DFT results

Formula  Symmetry  Functional  Energy of mixing from AlP and InP in the F-43m structure [meV/atom]
ordered Al₀.₅In₀.₅P  P-4m2  GFN1-xTB (tight binding)  -193.2